RPBE ΔSCF on r²SCAN+rVV10 geometries predicts that a C atom (in C4H11OSi; bonded to 3 H and Si) of reacted SiMe3(OEt) (split into C4H11OSi (on Ru) and CH3 (on Ru)) on bare Ru(0001) slab (adsorbed at a surface density of 0.99 × 10¹⁴ per cm²) (remark: not checked against measurements; other products may be lower) has a core-level C 1s binding-energy shift (relative to C bonded to 3 H and Si in gaseous SiMe3(OEt), after adding the adsorbate-free surface's work function) of -1.44 eV.
PBEsol ΔSCF on r²SCAN+rVV10 geometries predicts that a C atom (in C12H16HfN; bonded to 3 H and C; one of 2 alike) of the adsorbed product of the step O-Hf(MeCp)2(OMe)* + NH3 → O-Hf(MeCp)2(NH2)* + MeOH (earlier: Hf(MeCp)2Me(OMe) binds at O-H and loses Me as CH4) on low-cristobalite SiO2 (101) facet terminated by single silanols at 4.9/nm² (adsorbed at a surface density of 0.61 × 10¹⁴ per cm²) (remark: not checked against measurements; the product may have lower forms) has a core-level C 1s binding-energy shift (relative to C bonded to 3 H and C in gaseous Hf(MeCp)2Me(OMe)) of 0.33 eV.
r²SCAN ΔSCF on r²SCAN+rVV10 geometries gives a C atom (in C12H27HfO3; bonded to O and 3 C; one of 3 alike) of the adsorbed product of the step O-H* + Hf(OtBu)4 → O-Hf(OtBu)3* + tBuOH on monoclinic HfO2(-111) hydroxylated to 2.3 bridged and 2.3 terminal OH groups/nm² (adsorbed at a surface density of 0.76 × 10¹⁴ per cm²) (remark: not checked against measurements; the product may have lower forms) a core-level C 1s binding-energy shift (relative to C bonded to O and 3 C in gaseous Hf(OtBu)4) of 0.06 eV, an initial-state part of the C 1s shift (relative to C bonded to O and 3 C in gaseous Hf(OtBu)4) of 1.08 eV and a final-state (screening) part of the C 1s shift (relative to C bonded to O and 3 C in gaseous Hf(OtBu)4) of -1.02 eV.